First-principles data

According to RPBE//rev-vdW-DF2, the step in which adsorbed CCHCH2CHCCH2CH2CO and adsorbed O react to give adsorbed CCHCH2CHCCHCH2CO and adsorbed OH on Pt(111) (remark: not checked against measurements) has a reaction energy (each species adsorbed separately) of 0.05 eV. According to r2SCAN+rVV10//rev-vdW-DF2, the reaction cyclo[C(CF3)CHC(CF3)OSiHO]* → SiHOC(CF3)(CHC(CF3)(O))* on Ir(111) (remark: not checked against measurements) has a reaction energy (each species adsorbed separately) of 0.49 eV. According to RPBE//rev-vdW-DF2, the reaction Ni(CH2CHCH2)(Cp)* + H* → Ni(Cp)* + CH3CHCH2* on Ni/Si-terminated NiSi(010) (axes b < a < c) (remark: this method puts whole depositions too far uphill) has a reaction energy (each species adsorbed separately) of -2.13 eV. According to PBE0-D3(BJ) on r2SCAN+rVV10 geometries, the reaction In-O + HBr → In-Br + H-O of one molecule with one In-O bond in amorphous InGaZnO4 (at one 2.08 Å bond picked as typical, with the attacked In bonded to 6 O, and the leaving O to 2 Ga and 2 In at angles of 104°, 122° and 131° to the bond) (remark: the same calculation in r2SCAN+rVV10 missed its lab check on reaction energies; a learned potential made the glass; other bonds change too; the search is unsure in glasses with a metal; the molecule falls apart with no barrier; the attacked bond doesn't fully break) has a reaction energy (from the free gas and the empty glass, negative if favourable) of 1.40 eV. At the RPBE//rev-vdW-DF2 level, the elementary step Si3H8* → SiH3SiH2SiH2* + H* on NiSi2(111) (Si termination) with PF3 pre-adsorbed at 1.7 per nm² (1.15 nm² cell) (remark: not checked against measurements; an adsorbed state may be short-lived) shows a reaction energy (each species adsorbed separately) of -0.88 eV. At the HSE06-D3(BJ)//r2SCAN+rVV10 level, the reaction O-H* + (O)2MoCl3* → (O)3MoCl2* + HCl (later ligand exchange; following O-H* + MoCl5 → O-MoCl4* + HCl and then O-H* + O-MoCl4* → (O)2MoCl3* + HCl; the grafted Mo is bonded to two O and one OH of the surface) on hydroxylated α-Al2O3(0001) surface (15.3 bridging OH nm⁻²) (1.37 nm² cell) (remark: not checked against measurements) shows a reaction energy (to the separated products) of 1.03 eV, a reaction energy (to the separated products, at the best site found) of 0.97 eV, a reaction energy (to the adsorbed products, before desorption) of 0.50 eV and a desorption energy of the gaseous product of 0.53 eV. According to HSE06-D3(BJ)//r2SCAN+rVV10 with a CCSD(T) cluster correction, the etch step Br(g) → Br (on the site's own Si), with the surface's Si-Si parted (the first reaction of Br• near the Si-Si chain bond of (*Si)(*SiF)SiF2; once the site has reacted with 1 F2) on Si(110) covered by 1 ML F (one per top Si atom) (1.25 nm² cell) (remark: not checked against measurements; without the halogen atom's spin-orbit coupling) has a reaction energy (from the separated reactants to the product) of -1.57 eV. According to PBE0-D3(BJ) on r2SCAN+rVV10 geometries, the reaction Mg-O + HCl → Mg-Cl + H-O of one molecule with one Mg-O bond in amorphous phase of MgSiO3 (at one 1.92 Å bond picked as typical, with the attacked Mg bonded to 6 O, and the leaving O to 1 Si and 2 Mg at angles of 127° and 128° to the bond) (remark: the same calculation in r2SCAN+rVV10 missed its lab check on reaction energies; a learned potential made the glass; other bonds change too; the search is unsure in glasses with a metal; the molecule falls apart with no barrier; includes a lasting rearrangement of the glass) has a reaction energy (from the free gas and the empty glass, negative if favourable) of -0.14 eV. According to rev-vdW-DF2, scission of surface-bound MoO(CH2CHCH2) into surface-bound MoO and CH2CHCH2 on Mo(111) (remark: this method puts whole depositions too far uphill) has a reaction energy (each species adsorbed separately) of 0.24 eV. According to r2SCAN+rVV10//rev-vdW-DF2, SiCl2CH3* → SiClCH3* + Cl* on Co/Si-terminated CoSi2(110) (remark: not checked against measurements) has a reaction energy (each species adsorbed separately) of -0.07 eV. According to RPBE//rev-vdW-DF2, the reaction Al(acac)(CH3)2* → Al(acac)(CH3)* + CH3* on Al/Cu-terminated η2-CuAl(001) (axes b < c < a) (acac: acetylacetonate) (remark: this method puts whole depositions too far uphill) has a reaction energy (each species adsorbed separately) of -0.68 eV. At the r2SCAN+rVV10 level, the reaction OH* → O* + H* (decomposition of an adsorbed fragment; the group's H moves to a surface N atom that is three or more bonds from its site, and its O atom bonds to a surface In atom that is two bonds from its site) at two bonded surface atoms (In-OH and N-H) on otherwise clean InN(11-20) (1.40 nm² cell) (remark: not checked against measurements; the reference surface relaxed to a lower form) shows a reaction energy of 0.50 eV. At the r2SCAN+rVV10 level, the reaction O-H* + O-WCl5* → (O)2WCl4* + HCl (later ligand exchange; following O-H* + WCl6 → O-WCl5* + HCl; the grafted W is bonded to one O of the surface) on amorphous SiO2 surface bearing 4.1 OH groups per nm² (1.45 nm² cell) (remark: not checked against measurements; may be largely strain; one patch of a glass that a learned potential made) shows a reaction energy (to the separated products) of 0.80 eV, a reaction energy (to the adsorbed products, before desorption) of 0.51 eV and a desorption energy of the gaseous product of 0.29 eV. At the r2SCAN+rVV10 level, the etch step *Ga + *NH2 + HCl(g) → *Ga-Cl + NH3(g) (HCl turning NH2 into NH3) on GaN(10-10) with coadsorbed NH2 (one on each surface Ga) and H (one on each surface N) (0.99 nm² cell) (remark: not checked against measurements) shows a reaction energy (from the separated reactants to the separated products) of -0.99 eV and a reaction energy (from the separated reactants to the separated products, at the best site found) of -1.14 eV. At the RPBE//rev-vdW-DF2 level, the reaction HF* → F* + H* on Si-terminated HfSi(210) (axes b < c < a) (remark: not checked against measurements) shows a reaction energy (each species adsorbed separately) of -1.29 eV. At the RPBE//rev-vdW-DF2 level, the conversion of one adsorbed H2O2 to 2 adsorbed OH species on the rhodium (111) surface precovered by CO at an areal density of 9.9 per nm² (1.01 nm² cell) (remark: not checked against measurements) shows a reaction energy (each species adsorbed separately) of -1.82 eV.